DFT results

HSE06+D3(BJ)//r2SCAN+rVV10 run on Al_6/hydroxylated α-Al2O3(0001) with 15.3 μ-OH per nm², most favorable adsorption geometry found, cluster unreacted with the surface (remark: the same calculation in r2SCAN+rVV10 missed its lab check; rests on an intact structure that is metastable against reacting with the surface) finished: Eb/n relative to isolated adatoms (positive = attractive) = 1.13 eV, binding energy per atom relative to free atoms (positive = bound) = 2.57 eV, E_4 + E_2 − EN (adsorbed clusters, N the total number of atoms) = 3.06 eV